Crystal & System & Theory & Remark & Activation barrier from the separately adsorbed reactants [eV] \\
\hline
the reaction CH2CH(C)O* + O* → CHCH(C)O* + OH* on Mo(111) & - & rev-vdW-DF2 & this method missed its lab check & 1.55 \\
surface step HI* + O* → OH* + I* over Si-terminated NiSi$_{2}$(111) & - & RPBE//rev-vdW-DF2 & the path may rise further; only an estimate, as no saddle converged & 0.18 \\
reaction IrF2* + H* → IrF* + HF* on Ir(211) precovered with 3.7 N per nm² & 1.09 nm² surface supercell & rev-vdW-DF2 & this method missed its lab check on clean surfaces' barriers; an adsorbed state may be short-lived & 0.20 \\
reaction W(CH$_{3}$)* + H* → W* + CH$_{4}$* on W(110) & - & optB88-vdW//rev-vdW-DF2 & the same calculation in rev-vdW-DF2 missed its lab check; only an estimate, as no saddle converged & 0.86 \\
the reaction CH3CH2OH* + O* → CH3CH2O* + OH* on Ru(0001) & - & RPBE//rev-vdW-DF2 & - & 0.57 \\
surface reaction CH$_{3}$C(O)CHC(CH$_{2}$)O(ads) + O(ads) → CH$_{2}$C(O)CHC(CH$_{2}$)O(ads) + OH(ads) on Ni(111) & - & optB88-vdW//rev-vdW-DF2 & the same calculation in rev-vdW-DF2 missed its lab check; the barrier may be too low, as DFT didn't follow the whole path & 0.96 \\
reaction TiI4* + SiH3* → TiI3* + SiH3I* on Si/Ti-terminated C54-TiSi2(131) (axes a < b < c) & - & rev-vdW-DF2 & this method missed its lab check; the saddle has no imaginary mode on a rigid slab & 1.29 \\
Langmuir–Hinshelwood step MoH$_{2}$* + H* → MoH* + H$_{2}$* on the Si-terminated (10$\bar{1}$1) plane of hexagonal-phase MoSi$_{2}$ & - & RPBE//rev-vdW-DF2 & the surface itself rearranges; an adsorbed atom has sunk below the surface; the saddle is only one stage's, and another may be higher; DFT didn't follow the whole path & 0.69 \\
surface reaction CH$_{3}$OH(ads) + Cl(ads) → CH$_{3}$O(ads) + HCl(ads) on Co(0001) & - & RPBE//rev-vdW-DF2 & - & 1.30 \\
surface reaction CH$_{2}$(ads) + O(ads) → CH(ads) + OH(ads) on Pt(111) & - & RPBE//rev-vdW-DF2 & - & 1.39 \\
surface reaction Al(C$_{2}$H$_{5}$)$_{3}$* + Ti(CH$_{3}$)Cl$_{3}$* → Al(C$_{2}$H$_{5}$)$_{3}$Cl* + Ti(CH$_{3}$)Cl$_{2}$* on the Al-terminated γ-TiAl(110) surface & - & r2SCAN+rVV10//rev-vdW-DF2 & the same calculation in rev-vdW-DF2 missed its lab check; the saddle is only one stage's, and another may be higher; DFT didn't follow the whole path; the slab's lower magnetic state isn't used & 1.01 \\
the reaction TiI4* + AlCl2* → AlCl2I* + TiI3* on Al-terminated Al3Ti(110) & - & r2SCAN+rVV10//rev-vdW-DF2 & the same calculation in rev-vdW-DF2 missed its lab check; may include the slab's own magnetism & 0.23 \\
surface reaction CH$_{2}$CHCH$_{2}$O(ads) + O(ads) → CH$_{2}$CHCHO(ads) + OH(ads) on Rh(111) & - & optB88-vdW//rev-vdW-DF2 & the same calculation in rev-vdW-DF2 missed its lab check & 1.26 \\
reaction MoI* + H* → Mo* + HI* on Mo/N-terminated β-Mo2N(001) & - & r2SCAN+rVV10//rev-vdW-DF2 & the same calculation in rev-vdW-DF2 missed its lab check; only an estimate, as no saddle converged; the top lies below the separated reactants or products & 2.34 \\
reaction RuCl* + H* → Ru* + HCl* on Ru/Si-terminated CsCl-type RuSi(110) & - & r2SCAN+rVV10//rev-vdW-DF2 & the same calculation in rev-vdW-DF2 missed its lab check & 1.48 \\
reaction Cu(P(CH3)3)(Cp)* + H* → Cu(P(CH3)3)* + CpH* on Al-terminated θ-CuAl2(001) & - & rev-vdW-DF2 & this method missed its lab check; only an estimate, as no saddle converged & 0.21 \\